DFT results

Q: What does r2SCAN give for Sr3CaO4 (space group Pm-3m)?
A: The lowest optical-branch frequency at the BZ center (negative for an imaginary mode) is 101.4 cm-1.

Q: What does HISS give for BeB₂C₂ (space group Pnnm)?
A: The volume per atom is 7 Å³/atom.

Q: What does r2SCAN give for SnSc₂GeO₇ (space group Cm)?
A: The lattice constant a is 6.559 angstrom, the unit-cell edge length b is 8.836 angstrom, the c is 5.178 angstrom, the ρ is 4.449 g cm⁻³, the average nearest-neighbor distance is 1.873 angstrom and the ∠(a, c) of the conventional cell is 102.0 degrees.

Task: estimate the r2SCAN result for Al₂RbKS₄ (space group Pm).
Answer: low-frequency dielectric constant 8